Computed values

formula & symmetry & system & theory & result \\
\hline
CsKPtCl3Br3 & R3m & on the lattice of CsRbPtCl3Br3 & DFT-PBE & single-crystal elastic constant C33 16.12 GPa; single-crystal elastic constant C44 3.47 GPa \\
Pd3Cu3Sb2 & No. 25 & in the unit cell of Ag3Cu3Sb2 & revPBE & theoretical band gap 0.00 eV \\
Mg2NiCd2Zn & No. 22 & - & DFT-PBEsol & near-Fermi-level density of states (DOS, window half-width ≈ 0.4 eV) 0.310 states/eV per atom \\
Fe2Co2PtNi & No. 99 & - & SCAN & highest spin magnetic moment among all atomic sites 3.038 Bohr magnetons \\
InAl2N3 & No. 9 & -1.5% equibiaxial strain in (001) & SevenNet-l3i5 (machine-learned potential) & volume per atom 11.9 Å³/atom \\
In3GaSe3S & No. 156 & - & DFT (LDA) & hole effective mass (harmonic mean over directions) 0.117 m₀ \\
CsBa2PI2 & No. 187 & - & PBE+D3 & frequency of the lowest Γ-point optical mode (negative values denote imaginary frequencies) 32.50 cm-1 \\
LiMo3S6 & No. 164 & - & PBE+D3(BJ) & volume per atom 15.9 Å³/atom \\